half-Heusler MgPdSb, r2SCAN lattice parameters and atomic positions by PBEsol + Boltzmann transport with a constant mean free path (remark: the same calculation in r2SCAN missed its lab check) → apparent charge-carrier density from the modulus of the mean Hall constant at 295 K 2.76 ×10²² cm⁻³, Hall mobility at 295 K normalized to a 1 nm mean free path 1.98 cm2/V·s
zinc-blende SiGe (F-43m), interstitial C, an ordered alloy, in its lowest form at each charge by HSE06 hybrid DFT (remark: not checked against measurements) → charge-state transition level (0/-) referenced to the VBM 0.84 eV, pressure derivative of the (0/-1) level position above the valence-band maximum -6 meV/GPa, pressure dependence of the (0/-1) level depth below EC, d(EC − ET)/dP -12 meV/GPa
the gas-phase reaction CH4 → CH3 + H by optB88-vdW//PBE0-D3(BJ) → ΔHr(T = 298 K) 433.9 kJ/mol
Ru(s) formation from Ru(CH2CHCHCH2)(CO)3(g) and 2 N2H4(g) with 4 HCN(g), 3 CO(g) and 5 H2(g) as by-products by ωB97M-V with measured sublimation enthalpies (remark: this method missed its lab check) → enthalpy change of the reaction at 298 K 4.19 eV